First-principles data

According to LAK on r2SCAN+rVV10 geometries, 2H-MoS2 (P63/mmc) with Br on 2.08% of the S sites (7.7×10²⁰ cm⁻³) (bulk layered crystal, periodic array of neutral dopants, at the undoped r2SCAN+rVV10 lattice, site symmetry 3m, no spin-orbit coupling) (remark: not checked against measurements; another form is close in energy, and other methods may prefer it) has a magnetic moment per dopant of 0.99 μB, a magnetic moment on Br of 0.04 μB and a magnetic moment on Br's neighbors of 0.91 μB.
At the hybrid DFT (HSE06) level, Lu on Hf's site next to Ti on Hf's site in monoclinic HfO2 in P21/c (in its lowest form at each charge) (remark: not checked against measurements) shows a transition level above valence band (+1/0) of 0.33 eV, a pressure coefficient of the transition level's height above the valence band (+1/0) of -3 meV/GPa and a pressure coefficient of the transition level's depth below the conduction band (+1/0) of 3 meV/GPa.
At the harmonic transition-state theory on RPBE//rev-vdW-DF2 level, cyclo[CCCHCHCHCH]* → CCHCHCHCHC* on Si-terminated Mo$_{5}$Si$_{3}$(110) shows a log10 of the forward rate constant in s⁻¹ (200 °C) of -4.2, a log10 of the forward rate constant in s⁻¹ (300 °C) of -1.0, a log10 of the forward rate constant in s⁻¹ (400 °C) of 1.2 and a log10 of the backward rate constant in s⁻¹ (300 °C) of 7.4.
According to rev-vdW-DF2, Al(CH$_{3}$) adsorbed on (110)-oriented, Al/Co-terminated CoAl after predeposition of 14.3 Al atoms per nm² (slab cell with a surface area of 0.91 nm²) (remark: this method missed its lab check on clean surfaces) has a formation energy (against Al(s), CH4(g) and H2(g)) of -0.13 eV and a change in adsorption energy from the clean surface (positive if weaker) of 0.80 eV.